With rev-vdW-DF2 with spin-orbit coupling, we obtain for a 4-layer stack of MoSe2 in AbA BcB CaC AbA stacking (sites lettered from the bottom, anions in capitals, doped by two symmetric gates, carriers at 300 K, atoms held fixed) (remark: not checked against measurements) a fraction of the doped electrons in layer 3 from the bottom at n = 1×10¹³ cm⁻² of 0.24, a fraction of the doped electrons in layer 4 from the bottom at n = 1×10¹³ cm⁻² of 0.08, a fraction of the doped electrons in layer 1 from the bottom at n = 3×10¹³ cm⁻² of 0.30, a fraction of the doped electrons in layer 2 from the bottom at n = 3×10¹³ cm⁻² of 0.32, a fraction of the doped electrons in layer 3 from the bottom at n = 3×10¹³ cm⁻² of 0.25 and a fraction of the doped electrons in layer 4 from the bottom at n = 3×10¹³ cm⁻² of 0.14. Calculations on an AbA BcB CaC AbA homostructure of 4 WSe2 monolayers (stacking listed bottom to top, anions in uppercase, symmetric dual-gate doping, electronic temperature 300 K, fixed atomic positions) with rev-vdW-DF2 with spin-orbit coupling (remark: not checked against measurements) yield a fraction of the doped electrons in layer 3 from the bottom at n = 1×10¹³ cm⁻² of 0.24, a fraction of the doped electrons in layer 4 from the bottom at n = 1×10¹³ cm⁻² of 0.08, a fraction of the doped electrons in layer 1 from the bottom at n = 3×10¹³ cm⁻² of 0.31, a fraction of the doped electrons in layer 2 from the bottom at n = 3×10¹³ cm⁻² of 0.30, a fraction of the doped electrons in layer 3 from the bottom at n = 3×10¹³ cm⁻² of 0.24 and a fraction of the doped electrons in layer 4 from the bottom at n = 3×10¹³ cm⁻² of 0.15.